First-principles data

r²SCAN+rVV10 on rescaled r²SCAN geometries run on Ru2Al3 [I4/mmm], P_i diffusion (remark: not checked against measurements) finished: diffusion barrier in the (001) plane without zero-point correction = 1.24 eV, diffusion barrier in the (001) plane with r2SCAN zero-point correction = 1.22 eV
PBEsol on rescaled r²SCAN geometries run on hafnium diboride [P6/mmm], F_i diffusion (remark: not checked against measurements) finished: diffusion barrier in the (001) plane without zero-point correction = 1.38 eV, diffusion barrier in the (001) plane with r2SCAN zero-point correction = 1.34 eV
r²SCAN run on MoP [P-6m2], N migration by the interstitial mechanism (remark: not checked against measurements) finished: diffusion barrier in the (001) plane without zero-point correction = 2.27 eV, E_m in the (001) plane (incl. ZPE) = 2.22 eV